Formula	Symmetry	Functional	Average volume per atom [Å3/atom]
NiFe2TiO6	R3, #146	r2SCAN+U	10.2